| crystal | symmetry | case | method | remark | result |
|---|---|---|---|---|---|
| Mg2YPd2 | I4/mmm | - | DFT-PBEsol | without LO-TO splitting | highest optical phonon frequency at Γ 346 cm^-1 |
| 1T-TiSe2 | P-3m1 | -1.2% uniaxial strain along [1-100] | vdW-DF3-opt1 | - | D(E) averaged from about 0.2 eV below to about 0.2 eV above E$_{F}$ 0.330 states/eV per atom; average Fermi velocity 4.012 10⁵ m/s; strain energy per atom 1.079 meV per atom; uniaxial tensile stress (negative in compression) -1.264 GPa |